First-principles data

Q: What does r2SCAN+rVV10 with HSE06 band edges give for a Na interstitial (Na_i) in RbNaS in P4/nmm?
A: The transition level above valence band (+1/0) is 3.39 eV and the transition level below conduction band (+1/0) is 0.08 eV.